DFT results

the reaction Al(CH3)(Cp)* → Al(CH3)* + (Cp)* on Al-terminated Ni2Al3(10-11); r²SCAN+rVV10//rev-vdW-DF2 (remark: the same calculation in rev-vdW-DF2 missed its lab check); E_TS − E_IS, with the adsorbed reactant as initial state: 0.35 eV